Simulation summary

Crystal; Symmetry; System; Method; Remark; Result
CdS:Ga (wurtzite, P6₃mc) with Ga replacing 2.78% of the Cd atoms (5.5×10²⁰ cm⁻³); -; dopants: neutral and periodic, lattice: undoped r2SCAN+rVV10, site symmetry: 3m; r2SCAN; not checked against measurements; "mean NN distance dNN of Ga 2.329 Å; distance from Ga to its closest neighboring atom 2.328 Å; largest distance from Ga to a nearest neighbor 2.330 Å; Ga off-centering distance 0.00 Å; avg. NN bond length of the replaced host atom (undoped) 2.534 Å"
P-4m2 phase of InAlP2 in which beryllium substitutes for 12.5% of the indium atoms (1.4×10²¹ dopants per cm³); -; long-range-ordered alloy, regularly spaced neutral dopants, constrained to the pristine r2SCAN cell, no SO coupling; r2SCAN; the same calculation in HSE06 missed its lab check; "optical effective mass of the valence-band holes 0.688 mₑ; Drude plasma frequency 1.65 eV"
amorphous Ga-Zn oxide (Ga:Zn = 1:1); -; "O atom (neighbours Ga at 1.82 Å (which has 3 O), Zn at 1.90 Å (4 O), Ga at 1.96 Å (5 O); 3.02 Å from the defect) at an O vacancy holding one H (charge 0; as H on metal; the missing O was bonded to 1 Ga and 3 Zn; nearest metals Zn at 1.8 Å, Zn at 1.9 Å, Ga at 1.9 Å, Ga at 2.9 Å and Zn at 3.0 Å)"; HSE06 on r²SCAN geometries; "a learned potential made the glass; it may ionize in a larger cell; this form is never the stable one in HSE06"; "s-projected atomic spin population (PAW sphere) 0.008 electrons; on-site p spin magnetisation within the PAW radius 0.043 electrons"
the second intermediate in the aqueous cleavage of the Ga-O bond of Ga(OH)F(H2O)-OGa(OH)2(H2O) (a cluster model of Ga2O3) by HF with H3O⁺; -; "3 further explicit waters, etchant at 1 mol/L, its parts already together, a path on which the metal first binds the new group; at this point: with the bond whole and a new group other than water on the metal"; B3LYP-D4/C-PCM; -; Ga-O bond distance (bond to the leaving group) 2.336 Å
polar orthorhombic (Pca21) HfO2 with Sc on 6.25% of the cation sites and compensating vacancies on 1.56% of the O sites; -; (001) film at +2% biaxial strain, one quasi-random Hf30Sc2O63 cell, uniform polarization reversal with oxygen crossing the cation planes, through Pbcm; r²SCAN+rVV10; not checked against measurements; "energy barrier for polarization reversal 168.4 meV per formula unit; ΔE between final and initial polarization states, E_final − E_initial, with dopants kept on their original sites 2.2 meV per formula unit; Ps = ΔP/2 along the c axis 69.9 μC/cm2"
Ni; #225; unsupported (110) film with a thickness of 0.49 nm, made, 4-layer slab; RPBE on rescaled PBEsol geometries; -; electronic density of states at the Fermi energy, N(EF) 1.98 states/(eV atom)
pristine MgO(100); -; ordered monolayer of the sulfonic acid C12H26O3S (R-SO3H → RSO3* + H*, R = dodecyl, H* on a surface anion), 4.55 molecules per square nanometre, with 2 in the computational cell; r²SCAN+rVV10 on rev-vdW-DF2 geometries; not checked against measurements; ΔE_rxn per molecule (vs uncoated surface + gas, negative if favourable) -3.21 eV
Ru(C6H6)(chd) adsorbed on Ru(10-15) precovered with 5.9 O per nm²; -; 1.69 nm² cell, chd: 1,3-cyclohexadiene; optB88-vdW//rev-vdW-DF2; "the same calculation in rev-vdW-DF2 missed its lab check on clean surfaces; the layer rearranges into a higher form than its reference, and a lower one may exist; an adsorbate's ring lies on the surface, and has nearly left its metal; an adsorbed state may be short-lived; the search may have missed a lower arrangement of the layer"; change in adsorption energy relative to the clean surface (positive = weaker binding) 0.60 eV
pristine Ag(111); -; ordered monolayer of the phosphonic acid C12H11O3P (R-PO(OH)2 → RPO3H* + ½ H2, R = biphenyl-4-yl), 3.47 molecules per square nanometre, with 1 in the computational cell; BEEF-vdW on rev-vdW-DF2 geometries; "this kind of calculation missed its lab check; such changes were mostly too negative"; ΔWF upon coating -0.45 eV
a-SiO2 with one OH per six Si and one extra Ag atom; -; q = 0, cell-to-cell mean; PBEsol on r²SCAN geometries; "not checked against measurements; the glass is a bond-switching model; a lower path may be missing"; migration barrier over 10 Å from the lowest-energy site 0.70 eV
monoclinic HfO2; #14; complex formed by S at the O position and Ti at the Hf position, charge state +4, 3-fold coordinated O site, C1 symmetry; HSE06 at r²SCAN's lattice; -; ⟨d(S–O)⟩ over 2 O neighbors of the defect S 1.569 Å
monoclinic ZrO2; #14; Ti at the Zr position, spin-polarized, total moment 0 μB at charge state 0 and 1 μB at charge state -1; HISS; such values missed their lab check; PL FWHM (0 K, electron capture, initial charge 0) 0.66 eV
Sn(CH3)4 + SiHCl → Sn(SiHClCH3)(CH3)3 (insertion, gas phase); -; -; transition-state theory with Eckart tunneling on r²SCAN-D4//ωB97X-D3(BJ); "the same calculation in ωB97M-V missed its lab check on rates; may be far slower at low pressure"; "log₁₀[k∞(100 °C)/(cm³ molec⁻¹ s⁻¹)] -13.7; log₁₀[k∞(200 °C)/(cm³ molec⁻¹ s⁻¹)] -13.8; log₁₀[k∞(300 °C)/(cm³ molec⁻¹ s⁻¹)] -13.8; log₁₀[k∞(400 °C)/(cm³ molec⁻¹ s⁻¹)] -13.8"
t-phase Hf0.5Zr0.5O2 (space group P42/nmc) with 6.25 cation% Ge and 6.25 cation% Ce; -; zero external stress, random alloy modelled by one Hf14Zr14Ge2Ce2O64 SQS; HSE06; not checked against measurements; calculated band gap (counting any defect levels) 4.18 eV
RuSi; Pm-3m; Os on Si's site, rich limits set by the pure elements or spontaneous vacancies, ignoring other compounds; r2SCAN; "not checked against measurements; may not be converged with the cell's size"; "Os impurity formation energy in the Ru-rich limit, referenced to bulk Os 3.68 eV; Os impurity formation energy in the Si-rich limit, referenced to bulk Os 3.95 eV"
amorphous In-Ga oxide (In:Ga = 1:1); -; "O atom (bonded to 1 In and 2 Ga; 2.72 Å from the defect) at an O vacancy holding one H (charge -1; as H on metal; the missing O was bonded to 1 In and 2 Ga; nearest metals Ga at 1.6 Å, Ga at 1.6 Å, In at 2.3 Å, In at 3.4 Å and Ga at 3.6 Å)"; HSE06 on r²SCAN geometries; "such values missed their lab check; a learned potential made the glass; metals trap two of the electrons, and in HSE06 such forms are almost never as stable as charge +1"; C_Q(¹⁷O) 6.38 MHz
uncovered (10-10) surface of hexagonal wurtzite-type ZnO; -; ordered monolayer of C6H6O (R-OH → RO* + H*, R = phenyl, H* on a surface anion), 2.98 molecules per square nanometre, with 1 in the computational cell; r²SCAN+rVV10 on rev-vdW-DF2 geometries; not checked against measurements; ΔE_rxn per molecule (vs uncoated surface + gas, negative if favourable) -2.38 eV
amorphous gallium-zinc oxide (5:1 Ga:Zn); -; "O atom (bonded to 2 Ga and 1 Zn; 3.06 Å from the defect) at an O vacancy with one H 2.2 Å away (charge -1; as H on metal; the missing O was bonded to 2 Ga and 1 Zn; the metals nearest to the vacant site are Ga at 1.6 Å, Ga at 1.7 Å, Zn at 2.4 Å, Ga at 3.0 Å and Ga at 3.1 Å)"; LAK on r²SCAN geometries; "such values missed their lab check; a learned potential made the glass; metals trap two of the electrons"; C_Q(¹⁷O) 5.86 MHz
single interstitial Sb atom in a-W2C; -; starting positions at the largest voids, after relaxation, mean over sites; PBEsol on r²SCAN geometries; "not checked against measurements; a learned potential made the glass; an estimate, as the glass settled further at some sites"; solution energy relative to bulk Sb 2.35 eV
amorphous indium gallium zinc oxide with an atomic ratio of In:Ga:Zn = 1:3:6; -; "Ga atom (bonded to 4 O; 2.52 Å from the defect) at an O vacancy (charge +2; the missing O was bonded to 2 Ga and 2 Zn; nearest metals Zn at 2.1 Å, Ga at 2.5 Å, Zn at 2.5 Å, Ga at 3.3 Å and Ga at 3.3 Å)"; LAK on r²SCAN geometries; "such values missed their lab check; a learned potential made the glass; includes a lasting rearrangement of the glass"; ⁷¹Ga quadrupolar coupling constant C_Q 27.6 MHz
alpha-Al2O3; -; complex formed by Ca at the Al position and Hf at the Al position, charge -1, spin 1/2, about C3 symmetry, nucleus: Al with 6 O at 1.85 to 1.98 Å, 5.12 Å from the atom with the most spin, mean of 3 alike; DD-PBE0 on HSE06 geometries; -; "²⁷Al nuclear quadrupole coupling constant (NQCC) 2.34 MHz; N↑ − N↓ in the atom's Voronoi cell 0.001 electrons"
beta-Ga2O3; C2/m; Ca on Ga's site next to Sn on Ga's site, charge +1, spin 1/2, on the Ga site with 6 O at a mean 2.00 Å and the Ga site with 6 O at a mean 2.00 Å, about C1 symmetry, nucleus: Sn with 6 O at 2.02 to 2.10 Å, part of the defect, 5.03 Å from the atom with the most spin; r²SCAN on HSE06 geometries; -; N↑ − N↓ in the atom's Voronoi cell 0.000 electrons
amorphous indium-zinc oxide (2:1 In:Zn); -; "O atom (bonded to 4 In; 3.00 Å from the defect) at interstitial H (charge -1; as a hydroxyl; nearest metals In at 2.6 Å, In at 2.8 Å, In at 2.8 Å, In at 2.8 Å and In at 3.2 Å)"; r2SCAN; "such values missed their lab check; a learned potential made the glass; it may ionize in a larger cell; metals trap two of the electrons, and in HSE06 such forms are almost never as stable as charge +1; includes a lasting rearrangement of the glass"; "C_Q(¹⁷O) 1.89 MHz; EFG asymmetry parameter η 0.84"
Cu2O; #224; complex formed by Cl at the O position and a vacancy on the O sublattice, ground-state configuration in each charge state; DD-r²SCAN; not checked against measurements; "P_min (q = -1, EF at VBM), lowest principal value of the elastic dipole tensor Pij (P > 0 for expansion) -14.9 eV; intermediate principal value of the force dipole tensor (elastic dipole, positive for dilation of the crystal) in the -1 charge state, EF at the valence band top -11.0 eV; maximum principal elastic dipole, charge -1, EF − E_VBM = 0 (positive for expansion) -4.2 eV"
Ge; -; complex formed by Ga on a lattice site and N on a lattice site, at the measured lattice, charge -1, spin 1/2, about C3v symmetry, nucleus: Ge with 4 Ge at 2.44 to 2.50 Å, 2.5 Å from the atom with the most spin, mean of 6 alike; PBEsol on HSE06 geometries; "the cell is far too small for this state; sensitive to the k-mesh; rough, as it's sensitive to the k-mesh; the isotropic part lacks core polarization"; "isotropic component of the germanium-73 hyperfine tensor -11.7 MHz; ⁷³Ge axial hyperfine parameter b (defined by A∥ = a + 2b) -0.47 MHz"
the product complex of the gas-phase ligand exchange IrCl3 + AlH(CH3)2 → IrHCl2 + Al(CH3)2Cl; -; triplet; PBE0-D3(BJ)//ωB97X-D3(BJ); "not checked against measurements; strong spin-orbit coupling is left out"; enthalpy at 298 K with respect to the infinitely separated reactants -315.1 kJ mol⁻¹
M-phase (P21/c) Hf0.5Zr0.5O2 (001) film with 6 layers of metal ions and vacuum on both sides; -; 4 H2O adsorbed on each side of the slab per 27 Å² cell, alternating Hf and Zr cation planes; one-shot HSE06 on r²SCAN+rVV10 orbitals and geometries; "not checked against measurements; some molecules are loosely bound and turn easily; sensitive to the arrangement of H; the k-mesh can miss a band edge"; depth of the bulk conduction band minimum below vacuum on the lower-vacuum-level side 1.92 eV
ZrO2 with the monoclinic P21/c structure and dual cation substitution by Mg (6.25%) and Ta (12.5%); -; zero external stress, random alloy modelled by one Zr26Ta4Mg2O64 SQS; r²SCAN+rVV10; -; "angle between the a and c axes of the monoclinic cell (β) 99.1 °; V/N_cation 34.43 Å3"
gallium vacancy in the vicinity of the interface between a pseudomorphic In0.5Ga0.5As layer and InP(001); -; 2.3 Å deep in In0.5Ga0.5As, measured from interface 1, 4-fold coordinated by As; HSE06; "one site in one model; one charge is only metastable; the defect moves or rebonds away from this site; not converged with the cell's size; this method missed its lab check; includes rebonding"; "vertical trap level above EV of In0.5Ga0.5As, charge state +2 → +1 0.10 eV; E_relax after vertical transition (+2 → +1) 0.64 eV; mass-weighted displacement ΔQ between charge states +2 and +1 33.4 amu^½ Å"
N2H4* on (CH3)3CN-precovered Mo(110), 2.9 (CH3)3CN nm⁻²; -; lateral cell area: 1.75 nm²; RPBE//rev-vdW-DF2; the same calculation in rev-vdW-DF2 missed its lab check on clean surfaces; Ead (negative = bound) 0.00 eV
SrZrO3 perovskite with 2 Ta on Zr sites and 1 strontium vacancy per 8 f.u.; -; minimum-energy configuration among those sampled, fully optimized, P1 symmetry, a ≤ b ≤ c in pseudocubic notation; PBEsol; the same calculation in PBEsol on the r2SCAN+rVV10 structure missed its lab check; "ε∞,aa 4.72; high-frequency dielectric constant along b 4.71; high-frequency relative permittivity parallel to the c axis 4.78"
solid C3H6AsN (SMILES C[As](C)C#N); -; molecular crystal, space group P-1, 2 formula units per primitive cell; rev-vdW-DF2; "this method missed its lab check on differences between like compounds; probably too high, as the crystal has no thermal expansion or disorder; the crystal's vibrations may need more k-points"; solid-to-vapor entropy change at 1 bar and 298 K 184 J/(mol K)